Calculated properties

Compound & Space group & System & Method & Remark & Result \\
\hline
β-MgCl$_{2}$ & - & ultrathin sheet, 1-layer & rev-vdW-DF2 & - & E$_{vac}$ − E$_{CBM}$ 2.42 eV \\
ordered Zr$_{0.5}$Ti$_{0.5}$O$_{2}$(100) slab & I-4m2 & t$_{film}$ = 3.9 Å & PBE & - & E$_{vac}$ − E$_{CBM}$ 3.64 eV \\
geikielite (TiMgO$_{3}$) & - & (0001)-oriented surface, t$_{film}$ = 9.2 Å & r²SCAN & - & mean NN distance 1.886 angstrom; slab thickness between the outermost nuclei 7.389 angstrom; shortest interatomic distance 1.836 angstrom \\
In$_{6}$SbAs$_{4}$P & Cm & - & SevenNet-0 (machine-learned potential) & - & Voigt–Reuss–Hill shear modulus 15.40 GPa; VRH Young's modulus 41.05 GPa; isotropic Poisson ratio (VRH) 0.333; empirical Vickers hardness estimate 2.325 GPa; polycrystalline longitudinal elastic wave velocity v$_{l}$ 3.423 km/s; polycrystalline shear wave velocity 1.712 km/s \\
ordered In$_{0.25}$Ga$_{0.75}$Te & P3m1 & Sn replacing In, 1 of 4 replaced & rev-vdW-DF2 & - & DOS within ~0.4 eV of E$_{F}$ 0.109 states/eV per atom \\
MoP$_{2}$ & Cmc2$_{1}$ & - & PBE & - & DOS within ~0.2 eV of E$_{F}$ 0.174 states/eV per atom \\
GaYO$_{3}$ & C2/m & - & PBEsol & - & atomic volume 13.4 Å³ per atom \\
ZnSiO$_{3}$ & C2/m & - & AM05 & doubtful & hole conductivity effective mass (directional harmonic mean) 2.019 m0 \\